Computed values

low-density a-SiO2, one CO2 molecule, at the bottleneck of one simulation cell, centered 3.01 Å from the nearest atom of the unperturbed glass, shortest guest–host contact C···O 3.00 Å by rev-vdW-DF2 on r²SCAN+rVV10 geometries (remark: not checked against measurements; the glass is a bond-switching model; what the saddle joins is unconfirmed; a lower path may be missing; the top is approximate, as no saddle converged) → permeation barrier (highest point on the lowest-barrier path through the glass, relative to the free gas) -0.24 eV, percolation barrier for diffusion through the glass, measured from the deepest site 0.17 eV